First-principles data

We ran r²SCAN+rVV10 on an α-In2Se3-type monolayer of Ga2S3 (in a form with sixfold metals and the middle anion moved along a lattice vector, on its own relaxed lattice) (remark: not checked against measurements) and found that its energy relative to the polar form is 80.46 meV per 5-atom cell.
We ran r²SCAN+rVV10 on the Ga₂Se₃ analogue of monolayer α-In₂Se₃ (at +4% biaxial strain, in a form with sixfold metals and the middle anion moved along a lattice vector, on the polar form's lattice) (remark: not checked against measurements) and found that its energy relative to the polar form is -43.50 meV per 5-atom cell.
We ran GGA-PBEsol on an α-In2Se3-type monolayer of In2S3 (at -1% biaxial strain, in a form with sixfold metals and the middle anion centred (AbCaB), on the polar form's lattice) (remark: not checked against measurements) and found that its energy relative to the polar form is -23.13 meV per 5-atom cell.